Crystal & Symmetry & System & Method & Density of states within about 0.2 eV of the Fermi level [states/eV per atom] & Mean Fermi velocity [10⁵ m/s] \\
\hline
Au$_2$AgAl & C2/m, #12 & on the lattice of Au2AgZn & DFT-LDA & 0.248 & 9.675 \\